Simulation summary

1. WSe2 on PtS2: r2SCAN+rVV10 with HSE06 band edges electron barrier from the lower sheet into the upper 0.727 eV
2. intermetallic TiMo in #221: r²SCAN volume 16 Å³/atom